Task: estimate the one-shot HSE06 on r²SCAN+rVV10 orbitals and geometries result for a free-standing (110) film of 10 cation layers cut from anatase (I41/amd) TiO2 (bare) (remark: not checked against measurements; these methods wrongly put other TiO2 phases below rutile).
Answer: total energy minus that of the bulk rutile (P42/mnm) phase 293.7 meV per cation and ΔE_bulk of the parent crystal vs. rutile (P42/mnm) -90.5 meV per cation